DFT results

Formula  Symmetry  Case  Functional  Remark  Result
Pd6Zn2B  -  thin film exposing the (111) face, thickness t ≈ 9 Å (ordered-cell indices)  vdW-DF-cx  doubtful  electronic DOS in a window of about ±0.2 eV centered on the Fermi energy 0.239 states/eV per atom
(10-10) Sc6FeSe2 surface  P-62m  film thickness 12.7 Å  r²SCAN  -  electronic DOS in a window of about ±0.2 eV centered on the Fermi energy 0.863 states/eV per atom
(100) Y4Ga2O surface  I4/mmm  film thickness 9.0 Å  r²SCAN+D3(BJ)  -  electronic DOS in a window of about ±0.2 eV centered on the Fermi energy 0.589 states/eV per atom
(110) B2 ScAg surface  -  film thickness 7.2 Å  r²SCAN  -  electronic DOS in a window of about ±0.2 eV centered on the Fermi energy 1.024 states/eV per atom
Ti2TaIr  -  thin film exposing the (110) face, roughly 9 Å in thickness, outermost Ir sites occupied by Rh  r²SCAN  -  electronic DOS in a window of about ±0.2 eV centered on the Fermi energy 0.878 states/eV per atom
(100) Mg5Sb surface  Cmmm  film thickness 4.4 Å  r²SCAN+D3(BJ)  -  electronic DOS in a window of about ±0.2 eV centered on the Fermi energy 0.508 states/eV per atom
(10-10) D019 Ti3Sn surface  -  film thickness 10.1 Å  HSEsol  -  electronic DOS in a window of about ±0.2 eV centered on the Fermi energy 0.954 states/eV per atom
(110) Pd7Al3 surface  C2/m  film thickness 11.6 Å  r²SCAN  -  electronic DOS in a window of about ±0.2 eV centered on the Fermi energy 0.323 states/eV per atom
Mn2Ga2Sn  P-3m1  -  optPBE-vdW  -  electronic DOS in a window of about ±0.2 eV centered on the Fermi energy 0.618 states/eV per atom; spin polarization P close to the Fermi level -23.99 %; maximum atom-resolved spin moment 2.348 Bohr magnetons
Sc2PdCu2  I4/mmm  -  GGA-PBEsol  -  electronic DOS in a window of about ±0.2 eV centered on the Fermi energy 0.438 states/eV per atom
(11-20) Sc4InGaN2 surface  P-6m2  film thickness 6.4 Å  r²SCAN+SOC  -  electronic DOS in a window of about ±0.2 eV centered on the Fermi energy 0.651 states/eV per atom
(101) Ni5Cu surface  P4/mmm  film thickness 9.6 Å  GGA-PBEsol  -  electronic DOS in a window of about ±0.2 eV centered on the Fermi energy 1.560 states/eV per atom; spin polarization P close to the Fermi level -77.62 %; maximum atom-resolved spin moment 0.752 Bohr magnetons
Co3Al4  R-3m  -  r²SCAN-L  -  electronic DOS in a window of about ±0.2 eV centered on the Fermi energy 0.712 states/eV per atom
(100) Ag13In2 surface  P-1  film thickness 9.9 Å  GGA-PBEsol  -  electronic DOS in a window of about ±0.2 eV centered on the Fermi energy 0.282 states/eV per atom
(001) Ti2MoC3 surface  Pnma  film thickness 9.1 Å  LDA  -  electronic DOS in a window of about ±0.2 eV centered on the Fermi energy 0.401 states/eV per atom
(11-20) V2CoNi2Si4 surface  P3m1  film thickness 3.8 Å  r²SCAN  -  electronic DOS in a window of about ±0.2 eV centered on the Fermi energy 0.473 states/eV per atom; spin polarization P close to the Fermi level 37.17 %; maximum atom-resolved spin moment 2.254 Bohr magnetons
(10-10) Ti6ZnAs2 surface  P-62m  film thickness 5.9 Å  HSE06  -  electronic DOS in a window of about ±0.2 eV centered on the Fermi energy 1.109 states/eV per atom
In6GaSn2  C2/m  -  mBEEF  doubtful  electronic DOS in a window of about ±0.2 eV centered on the Fermi energy 0.390 states/eV per atom
(001) FePt2 surface  I41/amd  film thickness 23.0 Å  HSE06  doubtful: the cells may be in different spin or electronic states, so their differences needn't come from the stated change  electronic DOS in a window of about ±0.2 eV centered on the Fermi energy 0.350 states/eV per atom; spin polarization P close to the Fermi level -18.24 %; maximum atom-resolved spin moment 3.778 Bohr magnetons
(100) Ti3MoIr2 surface  Cmmm  film thickness 8.7 Å  GGA-PBEsol  -  electronic DOS in a window of about ±0.2 eV centered on the Fermi energy 0.751 states/eV per atom
(110) Mg2ScPd surface  F-43m  film thickness 4.7 Å  r²SCAN  -  electronic DOS in a window of about ±0.2 eV centered on the Fermi energy 1.046 states/eV per atom
IrCo2Ni  -  (11-20) film, about 8 Å thick, with Ru for the outermost Co  GGA-PBEsol  -  electronic DOS in a window of about ±0.2 eV centered on the Fermi energy 1.454 states/eV per atom; spin polarization P close to the Fermi level -22.43 %; maximum atom-resolved spin moment 1.663 Bohr magnetons
(110) MnP-type platinum monogermanide surface  Pnma  film thickness 4.7 Å  GGA-PBEsol  -  electronic DOS in a window of about ±0.2 eV centered on the Fermi energy 0.455 states/eV per atom
Y3NiZn2Al3  P-62m  (10-10) surface, 18.0 Å film  optB86b-vdW  -  electronic DOS in a window of about ±0.2 eV centered on the Fermi energy 0.763 states/eV per atom